{"formula": "Si: silicon with 1 C, 1 N and 2 H added, and 1 Si removed, in charge state −1, structure 961af8", "xc": "r2SCAN", "energy difference ΔE with respect to the starting configuration [eV]": -0.38}